Calculations on the band of the antisymmetric N-H stretch of hydrogen-bonded NH2 bonded to Hf and Si (one mode per cell) at the reacting site before the step N-HfCl3* + N2H4 → N-HfCl2(NHNH2)* + HCl (earlier: HfCl4 binds at N-H and loses Cl as HCl) on (0001) surface of β-Si3N4 bearing 6.0 NH2 and 6.0 NH per square nanometer (simulation cell of 1.5 nm²) with r2SCAN+rVV10 (remark: not checked against measurements) yield an infrared intensity (per cell, field normal to the surface) of 24 km/mol.

Calculations on polar orthorhombic (Pca21) ZrO2 with Mg on 6.25% of the cation sites and W on 6.25% of the cation sites (stress-free, one quasi-random Zr28Mg2W2O64 cell, lowest unconstrained path found for polarization reversal in 32 formula units) with PBEsol (remark: not checked against measurements) yield a switching barrier of 21.9 meV per formula unit.

With binary-encounter-Bethe (BEB) theory on G0W0 levels//ωB97X-D3(BJ), we obtain for gaseous AlMe2(hfac) (name: (hexafluoroacetylacetonato)dimethylaluminium) (remark: not checked against measurements) an electron energy at the peak of the ionization cross section of 93 eV.

With optB88-vdW//rev-vdW-DF2, we obtain for the reaction Ru(cymene)(tmm)* → Ru(cyclo[C(CH(CH3)2)CHCHC(CH2)CHCH])(tmm)* + H* on Ru(0001) precovered with 7.5 CO per nm² (1.59 nm² cell, cymene: p-cymene, tmm: trimethylenemethane) (remark: the same calculation in rev-vdW-DF2 missed its lab check on clean surfaces' barriers) an activation barrier from the adsorbed reactant of 0.82 eV and an energy of the transition state less that on the clean surface, both relative to the gas of 0.31 eV.

Calculations on the reaction HCl(g) → HCl(surface, split or whole) on reconstructed (101) surface of α-cristobalite SiO2 with NH2, with 3.7 HCl per nm² adsorbed (cell area 1.63 nm²) with r2SCAN+rVV10 (remark: not checked against measurements; the surface is metastable, as it has a lower form) yield a mean reaction energy (from zero up to this coverage) of -1.01 eV and a mean reaction energy (from 2.5 per nm² up to this coverage) of -1.01 eV.

With r2SCAN ΔSCF on r2SCAN+rVV10 geometries, we obtain for an I atom (in I2Si; bonded to Si) of reacted SiI4 (split into I2Si (on Co and Si) and 2 × I (on Co and Si)) on bare CoSi2(111), ending in a Si-Co-Si trilayer (coverage 0.91 per nm²) (remark: not checked against measurements; other products may be lower) a core-level I 3d5/2 binding-energy shift (relative to I bonded to Si in gaseous SiI4, after adding the adsorbate-free surface's work function) of -1.48 eV, an initial-state part of the I 3d5/2 shift (relative to I bonded to Si in gaseous SiI4, after adding the adsorbate-free surface's work function) of 0.63 eV and a final-state (screening) part of the I 3d5/2 shift (relative to I bonded to Si in gaseous SiI4, after adding the adsorbate-free surface's work function) of -2.11 eV.

Calculations on a surface Hf atom (bonded to 6 O, and to F of the adsorbate; 1.0 Å below the adsorbate-free surface's top heavy atom; Hf-O 2.06 to 2.27 Å, Hf-adsorbate F 1.99 Å; one of 2 alike) beside reacted NF3 (split into NO (with O from the slab, on O) and 3 × F (on Hf)) on hydroxylated monoclinic HfO2(001), with 7.6 bridging OH per nm² (coverage 0.95 per nm²) with PBEsol ΔSCF on r2SCAN+rVV10 geometries (remark: its lab check passed, but had no case like this; other products may be lower; less sure for a transition metal in a compound) yield a core-level Hf 4f7/2 binding-energy shift (relative to the substrate's own line) of 0.47 eV.

With r2SCAN+rVV10, we obtain for the reaction B(C2H5)3(g) → B(C2H5)2* + C2H5* (dissociative adsorption; B(C2H5)2 goes to the N atom and C2H5 to the Al atom) at two bonded surface atoms (bare Al and bare N) on clean (10-10) AlN (simulation cell of area 1.23 nm²) (remark: its k-points omit Γ, so the gap may be too wide) a highest occupied level of the slab (before the step, relative to vacuum) of -5.84 eV and a lowest unoccupied level of the slab (before the step, relative to vacuum) of -2.42 eV.

Calculations on sodium substituting for indium in ordered In0.5Al0.5P (space group P-4m2, No. 115) (best-case growth conditions for incorporation, μ_Na = -0.73 eV and μ_In = -0.47 eV with the elemental standard states as zero) with r2SCAN with HSE06 band edges (remark: not converged with the cell's size; not checked against measurements) yield a formation energy with Fermi level at valence band top (charge +1) of 2.60 eV.

Calculations on the second intermediate of V-O bond breaking in the aqueous etching of V2O5 by HCl (modeled with the VO(OH)2-OVO(OH)2 cluster) (3 further explicit waters, etchant at 1 mol/L, its parts already together, a path on which the metal first binds the new group; at this point: with the bond whole and a new group other than water on the metal) with ωB97M-V/SMD//B3LYP-D4 yield a V-O Wiberg bond order (bond to the leaving group) of 0.67, an intrinsic atomic orbital charge on the central V of 1.33 e, an intrinsic atomic orbital charge on the leaving O of -0.80 e and a V-Cl Wiberg bond order (new bond) of 0.68.

Calculations on inward hopping of O atoms at the stepped (211) facet of Ir (O overlayer of areal density 5.5 nm⁻² (4 atoms per cell), most weakly held atom penetrating from its optimal site on the surface to its optimal site no more than 2.15 Å beneath it, remainder left adsorbed) with RPBE + harmonic transition-state theory on rescaled rev-vdW-DF2 geometries and vibrations (remark: not checked against measurements; the highest saddle may be that of a move along the surface; rough, as the saddle is mainly a motion of other atoms; the saddle leads to a state with a displaced host atom) yield a log10 of the rate constant in s⁻¹ (200 °C) of -11.6, a log10 of the rate constant in s⁻¹ (300 °C) of -7.4 and a log10 of the rate constant in s⁻¹ (400 °C) of -4.3.

With optB88-vdW//rev-vdW-DF2, we obtain for N2H4* + I* → NH2NH* + HI* on Mo(321) (5.4 I/nm² precoverage) (A = 1.11 nm²) (remark: the same calculation in rev-vdW-DF2 missed its lab check on clean surfaces' barriers; the layer rearranges into a higher form than its reference, and a lower one may exist) an activation barrier from the separately adsorbed reactants of 1.41 eV and a reverse activation barrier from the separately adsorbed products of 0.43 eV.

With r2SCAN+rVV10, we obtain for the reaction Zr(dmae)2* + F* + Hdmae(g) → Zr(dmae)3* + HF(g) (dmae = 2-dimethylaminoethoxide) at the added Zr atom (originally bonded to 6 F) on β-ZrF4(100) plus one ZrF4 formula unit (cell area 1.54 nm²) (remark: not checked against measurements) a reaction energy of the ligand's uptake of -0.20 eV.

With r2SCAN, we obtain for manganese substituting for nitrogen in Ta5N6 (space group P6_3/mcm, No. 193) (remark: not checked against measurements; the ideal crystal is unstable in this method; a structure wasn't relaxed in its final electronic state; the lone guest isn't fully relaxed) a solution energy (against bulk Mn and N2) of 4.22 eV.

With r2SCAN+rVV10, we obtain for a slab model of the monoclinic Hf0.5Zr0.5O2 (001) surface (P21/c, free-standing, 6 cation layers) (2×1 lateral cell, Hf and Zr alternating plane by plane, bare surfaces, 2 In on Hf sites and 1 O vacancy per 53 Å² cell, dopants in the second cation layer in from the face with the lower vacuum level before doping) (remark: not checked against measurements; includes a lasting rearrangement of the host; the k-mesh can miss a band edge) an ionisation energy (face with the higher vacuum level before doping) of 8.01 eV, an ionisation energy (face with the lower vacuum level before doping) of 7.90 eV, an electron affinity (face with the higher vacuum level before doping) of 4.38 eV, an electron affinity (face with the lower vacuum level before doping) of 4.27 eV and a calculated band gap (counting any surface states) of 3.6 eV.

Calculations on Br on P's site in zinc-blende GaP (space group F-43m) (with the pure elements as reservoirs) with HSE06 (remark: not checked against measurements) yield a formation energy with Fermi level in mid gap of 1.79 eV, a most stable charge with Fermi level in mid gap of 2 e, a formation energy with Fermi level at valence band top (charge +2) of -0.47 eV, a formation energy with Fermi level at valence band top (charge +1) of 1.16 eV and a formation energy with Fermi level at valence band top (charge 0) of 3.13 eV.

With RPBE//rev-vdW-DF2, we obtain for MoCl4 on the CH3-modified Mo3Si(110) slab (silicon termination, initial CH3 surface density 7.4 per nm²) (A = 1.35 nm²) (remark: the layer has a lower arrangement that the search missed; a rough estimate, and no saddle; the path's top lies elsewhere) an energy to press the molecule through the layer, relative to the gas of 2.64 eV.

Calculations on (La, Sc) co-substituted perovskite CaTiO3 (1 La on Ca sites and 1 Sc on Ti sites per 8 formula units) (SQS, no configurational averaging, zero stress, space group: P1, pseudocubic axes: a ≤ b ≤ c) with LDA (remark: not checked against measurements; the perovskite cell's tilts and polarity may come from its cation order; functionals disagree on how polar it is; includes local shifts around the defects) yield a mean polar displacement of Ti along a of 0.002 Å, a mean polar displacement of Ti along b of 0.012 Å and a mean polar displacement of Ti along c of 0.004 Å.

With DLPNO-CCSD(T)/CBS//B3LYP-D4 plus ωB97M-V/SMD solvation, we obtain for the aqueous cleavage of the Si-O bond of Si(CH3)2F-OSiH3 (a cluster model of a low-k organosilicate) by water (3 further explicit waters, in pure water, associative path) (remark: this method missed its lab check; in ωB97M-V/SMD it lies below a neighboring minimum, so is no barrier from that side) a Gibbs energy of the second transition state relative to the separated reactants (H transfer, 25 °C) of 101.5 kJ/mol and a Gibbs energy of the third transition state relative to the separated reactants (Si-O breaks and H transfer, 25 °C) of 99.8 kJ/mol.

Calculations on an O atom (bonded to 3 In and 1 Zn at 2.00 to 2.18 Å) in amorphous oxide with a metal composition of In:Ga:Zn = 4:1:1 (non-defective cell, melt-quench realization 5) with LAK on r2SCAN geometries (remark: such values missed their lab check; a learned potential made the glass) yield a quadrupole coupling C_Q of ¹⁷O of 1.41 MHz.

Calculations on gaseous PFCl (name: chlorofluorophosphorus) with binary-encounter-Bethe (BEB) theory on Hartree-Fock orbitals with an ωB97M-V threshold (remark: this method missed its lab check) yield a peak total electron-impact ionization cross section of 6.93 Å².

Calculations on the etch step *Ga + *NH2 + HF(g) + H2O(g) → *Ga-F + H2O(g) + NH3(g) (HF turning NH2 into NH3, with H2O as the proton's relay) on NH2/H-terminated GaN(10-10) (one NH2 per surface Ga, one H per surface N) (in-plane cell area of 0.99 nm²) with RPBE//r2SCAN+rVV10 (remark: not checked against measurements) yield an activation barrier (from an intermediate) of 0.56 eV, a transition-state energy (relative to the separated reactants) of -0.28 eV and a reverse barrier (from an intermediate) of 0.20 eV.

With HSE06 on r2SCAN geometries, we obtain for an O atom (bonded to 2 In and 1 Ga; 2.74 Å from the defect) at interstitial H (charge -1; as H on metal; nearest metals Ga at 1.7 Å, In at 1.8 Å, Ga at 2.7 Å, In at 3.1 Å and Ga at 3.3 Å) in amorphous In-Ga oxide (In:Ga = 1:1) (remark: such values missed their lab check; a learned potential made the glass; usually not the lowest form at this charge; includes a lasting rearrangement of the glass) a quadrupole coupling C_Q of ¹⁷O of 5.63 MHz.

Calculations on H2 adsorbed at 5.7 Cl nm⁻² precoverage on the Ni-terminated δ-Ni2Si(100) surface (axes b<a<c) (A = 1.05 nm²) with rev-vdW-DF2 yield a net Bader charge on the adsorbate of 0.01 e, a work function change on adsorption of -0.23 eV and a highest harmonic wavenumber of the adsorbate of 3064 cm-1.